DFT results

formula & system & method & remark & most stable charge state over the full Si bandgap [e] \\
\hline
Si dangling bond (backed by two O and one Si) with added SH near the interface of SiO2 on Si(110) & 1.4 Å into the a-SiO2 from interface 1 & r²SCAN & one site in one model; shallow levels aren't counted; a lower structure may be missing & 0.00 \\